Calculated properties

When HgZnSe2 (R3m) is calculated with Stillinger-Weber (force field), the lowest optical phonon frequency at Γ (imaginary shown as negative) is 56.39 1/cm.
When trigonal aluminum monoxycarbide (Al₂CO) (P3m1) (at the lattice parameters of Ga₂CO) is calculated with hybrid DFT (HSE06), the computed min. direct gap is 0.232 eV.
When orthorhombic LuVIn (Fmm2) ((010) biaxial strain, ε = +1.5%) is calculated with DFT (LDA), the net spin moment is 0.00 Bohr magnetons per atom.
We ran PBE+D3(BJ) on In2Ga2AsBi3 (Imm2) (at 0.5 GPa) and found that its DOS within ~0.2 eV of EF is 0.514 states/eV per atom.
We ran PET-MAD-S 1.6 (machine-learned potential) on tetragonal BaPd₂PSb (P4mm) and found that its ΔEf is -0.82 eV atom⁻¹.
We ran HSE03 on alphaII-vanadyl phosphate and found that its computed E_gap is 3.30 eV.
We ran revTPSS on PdPtSbAs (P3m1) and found that its DOS within ~0.2 eV of EF is 0.553 states/eV per atom and its average Fermi velocity is 6.113 10⁵ m/s.
When MgZnO2 (R-3m) (-0.75% uniaxial strain along [0001]) is calculated with DFT (r2SCAN), the average volume per atom is 9.5 Å^3/atom.
When rhombohedral ordered CuSn₀.₅Ge₀.₅O₃ (R3) is calculated with r2SCAN0, the largest on-site spin moment is 0.731 Bohr magnetons.
When rhombohedral CoBi₂GeO₆ (R3) is calculated with LDA+U, the DOS within ~0.2 eV of EF is 0.486 states/eV per atom, the spin polarization near EF is -100 % and the largest on-site spin moment is 2.590 Bohr magnetons.
When a freestanding sheet of ordered Sb₂Se₁.₅Te₁.₂₅S₀.₂₅ is calculated with DFT (LDA), the reciprocal of the direction-averaged inverse hole effective mass is 0.249 mₑ.
When tetragonal ordered Hf₀.₂₅Ti₀.₂₅Zr₀.₅S₂ (I-42m) is calculated with DFT-PBE, the computed min. direct gap is 0.739 eV.